Within HSE06, the (110) surface of cadmium gallium tin arsenide (CdGa2SnAs4) (space group I-42m, No. 121) (half a layer of Ga2As2 termination above CdSnAs2, from the bulk band edges) is found to have an ionization energy of 4.66 eV.
Within r2SCAN+rVV10, yttrium indium selenide (YInSe3) (space group R3m, No. 160) is found to have an exfoliation energy of 23.2 meV/Å², an exfoliation energy of 69 meV/atom, an exfoliation energy from a better stacking of 24.2 meV/Å², a layer step in vacuum level of 2.00 eV and a layer thickness between outermost nuclei of 6.76 Å.
Within r2SCAN, the (010) surface of barium chromium sulfide (BaCr10S16) (space group P-1, No. 2) (2 S termination above BaCr2, from the bulk band edges) is found to have an ionization energy of 6.16 eV.
tin sulfide (SnS) (space group Cmc21, No. 36) was studied in r2SCAN+rVV10, where its calculated layer band gap equals 1.86 eV, its calculated layer least direct gap equals 1.94 eV and its calculated layer band gap with spin-orbit coupling equals 1.78 eV.
The zirconium self-interstitial (Zr_i) in ordered Hf0.75Zr0.25S2 (space group R-3m, No. 166) was studied in r2SCAN+rVV10 with HSE06 band edges (remark: further charges may be stable), where its zero phonon line (hole capture at charge +3) equals 0.92 eV, its relaxation energy (hole capture at charge +3) equals 0.35 eV, its mean phonon energy (hole capture at charge +3) equals 31 meV, its lower bound on the Huang Rhys factor (hole capture at charge +3) equals 11.2, its classical barrier to nonradiative capture (hole capture at charge +3) equals 0.23 eV and its emission peak if radiative (hole capture at charge +3) equals 0.57 eV.
Within r2SCAN, N4OTi8 (space group P-4m2, No. 115) is found to have a nearest neighbours (Ti–N) of 2.00 Å and a nearest neighbours (Ti–O) of 2.10 Å.
Within r2SCAN+rVV10, a neutral vacant selenium site (Va_Se) in AsSb2Se2 (space group C2/m, No. 12) (4i, frac. coords. 0.33 0 0.42, μ_Se at the Se-rich limit) is found to have a unrelaxed formation energy of 1.88 eV and a change of net moment of 0.0 μB.
Within HSE06, niobium substituting for hafnium (Nb_Hf) in rutile HfO2 is found to have a transition level above valence band (+1/0) of 3.40 eV, a transition level below conduction band (+1/0) of 2.24 eV, a transition level above valence band (0/-1) of 4.24 eV, a transition level below conduction band (0/-1) of 1.40 eV, a transition level above valence band (-1/-2) of 5.08 eV and a transition level below conduction band (-1/-2) of 0.56 eV.
The (110) surface of silver chromium telluride (AgCr2Te4) (space group Fd-3m, No. 227) (Te termination above Cr and, on the other side, AgCrTe2 termination above Te) was studied in r2SCAN+rVV10, where its mean surface energy equals 0.79 J/m² and its mean tensile surface stress averaged over directions equals 0.7 N/m.
Fluorine substituting for sulfur (F_S) in P2S6Te (space group R3, No. 146) (9b lattice site, (x, y, z) = (0, 0.68, 0.14), growth limit where this defect forms most easily) was studied in r2SCAN+rVV10 with HSE06 band edges, where its formation energy with Fermi level in mid gap equals 0.94 eV.
The (101) surface of YPtGe (space group Pnma) (ending in Y2PtGe over Pt) was studied in r2SCAN, where its work function equals 3.15 eV.
The hydrogen self-interstitial (H_i) in CsH5N2 (space group Pnma, No. 62) (in equilibrium with the competing phases the host would decompose into) was studied in r2SCAN with HSE06 band edges, where its formation energy with Fermi level in mid gap equals -0.11 eV.
Ge2Mg6Si(013) surface (space group Immm, No. 71) (3 Mg termination above Ge2Si, from the bulk band edges) was studied in HSE06, where its electron affinity equals 2.80 eV.
Within r2SCAN with HSE06 band edges, lanthanum substituting for mercury (La_Hg) in ordered Mg0.8Hg0.2S (space group R3m, No. 160) (remark: further charges may be stable) is found to have a unpaired electrons (charge +1) of 0.00 and a unpaired electrons (charge 0) of 1.
A vacant sulfur site (Va_S) in AgGaS4Si (space group I-4, No. 82) (at the chemical potential limit most favorable to the defect) was studied in r2SCAN with HSE06 band edges, where its formation energy with Fermi level in mid gap equals 1.58 eV.
AlAsGaP(01-18) surface (space group R3m, No. 160) (AlAsGaP termination above AlAsGaP, from the bulk band edges) was studied in r2SCAN, where its electron affinity equals 3.82 eV.